First-principles data

- H-Ge(100)(2×1) with one Ge-H bond on each dimer atom, recoil ejection of GeH from the surface, recoil: 8.04 eV to whole GeH, direction: outward normal, Ge-Ge bonds to surface: 3, depth of group's Ge below highest atom: 1.45 Å, cell: 1.28 nm², temperature: 0 K, one trajectory: r²SCAN molecular dynamics magnetization integrated over the atomic spheres of the GeH at 12.97 fs 0.00 μ_B, magnetization integrated over the atomic spheres of the GeH at 25.45 fs 0.00 μ_B, magnetization integrated over the atomic spheres of the GeH at 39.38 fs 0.00 μ_B, magnetization integrated over the atomic spheres of the GeH at 55.92 fs 0.00 μ_B, magnetization integrated over the atomic spheres of the GeH at 76 fs 0.07 μ_B, magnetization integrated over the atomic spheres of the GeH at 97.51 fs 0.16 μ_B
- non-crystalline In-Ga oxide of metal composition In:Ga = 1:2, In atom (bonded to 6 O; 4.00 Å from the defect) at an O vacancy holding one H (charge -1; as H on metal; the missing O was bonded to 1 In and 2 Ga; nearest metals Ga at 1.7 Å, Ga at 1.9 Å, In at 2.2 Å, In at 3.2 Å and Ga at 3.5 Å): LAK on r²SCAN geometries (remark: such values missed their lab check, which had only other elements; a learned potential made the glass; the structure isn't a minimum in HSE06; metals trap two of the electrons, and in HSE06 such forms are almost never as stable as charge +1) C_Q (e²qQ/h) of ¹¹⁵In 119 MHz